First-principles data

HSE predicts that rhombohedral Pt in No. 166 has a lowest zone-center optical phonon frequency (negative if imaginary) of -26.70 1/cm.

PET-MAD-S 1.6 (machine-learned potential) predicts that AgBa2TlI6 in R3 has a lowest zone-center optical phonon frequency (negative if imaginary) of 27.24 1/cm.

PET-OMat-S (machine-learned potential) predicts that orthorhombic MgZr3Au2NiAl2 in No. 38 has a lowest zone-center optical phonon frequency (negative if imaginary) of 82.35 1/cm.

GGA-PBEsol gives cubic Ba2CoSbO6 in No. 225 (remark: not the ground state) a lowest zone-center optical phonon frequency (negative if imaginary) of 122.7 1/cm.